With r²SCAN + a Boltzmann size-effect model, we obtain for Ni₃Sn₄ [C2/m] ((011) surface orientation, in-plane transport direction orthogonal to [011̄], no grain boundaries, purely diffuse surface scattering) (remark: not checked against measurements; its bulk resistivity comes from a calculation that missed its lab check) a 295 K resistivity of a 5 nm-thick film of 53.0 μΩ cm, a 295 K resistivity of a 10 nm-thick film of 37.6 μΩ cm and a 295 K resistivity of a 20 nm-thick film of 29.4 μΩ cm.